First-principles data

Q: What does revTPSS give for Al2Ta3SiC5 [#1] (remark: doubtful: it includes the strain energy of another functional's geometry)?
A: The energy relative to the composition-weighted average of Ta3Si3C5 and Ta3Al3C5 in their Cm forms is 58.15 meV/atom.